Calculated properties

When a sheet of Ga3TeSeS is calculated with PBE0@PBE, the calculated electronic band gap is 3.23 eV.

We ran GGA-PBE on Ir3Ag [Cmmm] and found that its calculated electronic band gap is 0.00 eV.

We ran WC on cesium strontium bromide (CsSrBr3) [Cm] and found that its calculated electronic band gap is 4.27 eV.

When rhombohedral KNbO3 [R3m] is calculated with LDA, the calculated electronic band gap is 2.38 eV.

We ran mBJ on HAlO2 [Cmc21] (+1.6% biaxial strain in the (010) plane) and found that its calculated electronic band gap is 7.59 eV.

When AlGaN2 [P3m1] is calculated with GGA-PBE, the calculated electronic band gap is 2.71 eV.

We ran GGA-PBEsol on Cs2AuMnCl6 [P-3m1] (at 6 GPa) and found that its calculated electronic band gap is 0.00 eV.

We ran PBEsol+D3(BJ) on minrecordite (CaZnC2O6) and found that its calculated electronic band gap is 4.04 eV.